Computed values

corundum (Al₂O₃), C_Al-La_Al pair, charge 0, spin 1/2, about C1 symmetry, nucleus: O with 1 C at 1.34 Å and 2 Al at 1.90 to 2.05 Å, 1.34 Å from the atom with the most spin by PBEsol on HSE06 geometries → isotropic ¹⁷O hyperfine constant A_iso -32.7 MHz, axial component of the ¹⁷O hyperfine tensor, (A∥ − A_iso)/2 -13.0 MHz, e²qQ/h for ¹⁷O -7.55 MHz, spin-up minus spin-down electron count in the atom's Voronoi cell 0.072 electrons
HfO₂ (#29), Y_Hf-Vac_O pair, charge 0, spin 1/2, on the O site with 3 Hf at a mean 2.10 Å, about C1 symmetry, nucleus: O with 4 Hf at 2.04 to 2.25 Å, 5.46 Å from the atom with the most spin by r2SCAN on HSE06 geometries (remark: the electron may be partly the host's own; in a test radical the isotropic part was over 25% off the all-electron value) → isotropic ¹⁷O hyperfine constant A_iso -10.1 MHz, axial component of the ¹⁷O hyperfine tensor, (A∥ − A_iso)/2 -1.69 MHz
monoclinic ZrO₂, point defect Be_Zr, charge -1, spin 1/2, about C1 symmetry, nucleus: O with 3 Zr at 2.10 to 2.20 Å and 1 O at 2.19 Å, 2.19 Å from the atom with the most spin by DD-PBE0 on HSE06 geometries (remark: this charge is never the stable one) → isotropic ¹⁷O hyperfine constant A_iso -52.1 MHz, axial component of the ¹⁷O hyperfine tensor, (A∥ − A_iso)/2 -53.1 MHz, e²qQ/h for ¹⁷O -5.73 MHz, spin-up minus spin-down electron count in the atom's Voronoi cell 0.330 electrons
HfZrO4 (Pc), Co on Hf's site, polar orthorhombic phase, Hf and Zr in alternate (001) planes, charge -3, spin 1, about C1 symmetry, nucleus: O with 1 Zr at 2.01 Å, 1 Hf at 2.04 Å and 1 Co at 2.07 Å, 2.07 Å from the atom with the most spin by r2SCAN on HSE06 geometries (remark: in a test radical the isotropic part was over 25% off the all-electron value) → isotropic ¹⁷O hyperfine constant A_iso -12.0 MHz, axial component of the ¹⁷O hyperfine tensor, (A∥ − A_iso)/2 -1.66 MHz
MgO (Fm-3m), Ag on Mg's site, charge +2, spin 1/2, about D4h symmetry, nucleus: O with 1 Ag at 2.02 Å and 5 Mg at 2.15 to 2.27 Å, 2.02 Å from the atom with the most spin, mean of 4 alike by HSE06 hybrid DFT → isotropic ¹⁷O hyperfine constant A_iso -9.37 MHz, axial component of the ¹⁷O hyperfine tensor, (A∥ − A_iso)/2 -7.11 MHz, e²qQ/h for ¹⁷O -8.70 MHz, EFG asymmetry parameter η 0.01, spin-up minus spin-down electron count in the atom's Voronoi cell 0.037 electrons, net s-electron spin within the atom's projector augmented-wave sphere 0.001 electrons
alpha-quartz SiO2 (P3221), Hf on Si's site next to interstitial Na, charge 0, spin 1/2, about C1 symmetry, nucleus: O with 1 Si at 1.58 Å, 1 Hf at 2.01 Å and 1 Na at 2.12 Å, 2.01 Å from the atom with the most spin by HSE06 hybrid DFT (remark: this charge is never the stable one) → isotropic ¹⁷O hyperfine constant A_iso -37.5 MHz, axial component of the ¹⁷O hyperfine tensor, (A∥ − A_iso)/2 -2.45 MHz, e²qQ/h for ¹⁷O -3.48 MHz, EFG asymmetry parameter η 0.12, spin-up minus spin-down electron count in the atom's Voronoi cell 0.047 electrons, net s-electron spin within the atom's projector augmented-wave sphere 0.004 electrons
β-Ga2O3 (C2/m), Ti on Ga's site next to a vacancy of Ga, charge +1, spin 1/2, on the Ga site with 4 O at a mean 1.84 Å and the Ga site with 4 O at a mean 1.84 Å, about C2 symmetry, nucleus: O with 4 Ga at 1.88 to 2.10 Å, 2.79 Å from the atom with the most spin, mean of 2 alike by DD-PBE0 on HSE06 geometries (remark: the ground state is unsure; may be spin-contaminated) → isotropic ¹⁷O hyperfine constant A_iso -3.25 MHz, axial component of the ¹⁷O hyperfine tensor, (A∥ − A_iso)/2 -3.94 MHz, e²qQ/h for ¹⁷O -2.30 MHz, spin-up minus spin-down electron count in the atom's Voronoi cell 0.020 electrons